Task: estimate the MACE-MPA-0 (machine-learned potential) result for Fe2Co9Pd [P3m1].
Answer: elastic constant C44 53.62 GPa, ν (Hill average) 0.322, polycrystalline longitudinal sound velocity 5.444 km s⁻¹, shear sound speed (polycrystalline) 2.791 km s⁻¹ and θD^el 410.3 K

Task: estimate the r²SCAN result for HfZr2Co9 [No. 166] (-2% biaxial strain in the (0001) plane).
Answer: strain perpendicular to the (0001) plane 1.479 %

Q: What does r²SCAN give for Ti3V2Mn3 [No. 71]?
A: The formation energy per atom is -0.10 eV/atom.

Q: What does vdW-DF-cx give for Mg4CuGa [No. 97]?
A: The volume per atom is 19.2 Å³/atom.